(1 0 0)-oriented Al2Ga3InP6 surface in C2, 11.7 Å film
functional: HSE06
calculated energy band gap: 1.84 eV

(0 1 0)-oriented Zn5SSe2Te2 surface in Cm, 4.1 Å film
functional: PBEsol
calculated energy band gap: 2.50 eV

(0001)-oriented Au2Pt7 surface in P-31m, 20.6 Å film
functional: r²SCAN
calculated energy band gap: 0.00 eV

Sc2NbVO8 in Amm2
functional: HSE06
calculated energy band gap: 4.94 eV

RhPtGe2 in Pmn21
functional: optPBE-vdW
calculated energy band gap: 0.00 eV

(11-20)-oriented ScLuY2O6 surface in P-6m2, 7.2 Å film
functional: r2SCAN+D3(BJ)-ATM
calculated energy band gap: 3.31 eV

ZnSbTe2Cl in C2/m
functional: HISS
calculated energy band gap: 1.46 eV

(1 0 0)-oriented Hg5Se2Te3 surface in I-4m2, 4.5 Å film
functional: HSE06
calculated energy band gap: 1.75 eV